DFT results

## 2H-SiC in P63mc, started as wurtzite
r2SCAN+rVV10 results
remark: doubtful: it includes the strain energy of another functional's geometry
energy relative to the P3m1 structure: 4.06 meV/atom